formula, system, method, "Ru 3d5/2 core-level binding energy (CLBE, Fermi-level reference, aligned to one measured peak) [eV]", Ru 3d5/2 core-level shift with respect to the substrate line [eV]
Ru(0001)-(2×2) with 0.25 ML of O in hcp sites, "surface Ru atom (bonded to 9 Ru, and to O of the adsorbate; 1.2 Å below the adsorbate-free surface's top heavy atom) beside intact adsorbed MeCHO, 0.99 nm⁻² coverage", PBEsol ΔSCF on r2SCAN+rVV10 geometries, 279.79, -0.20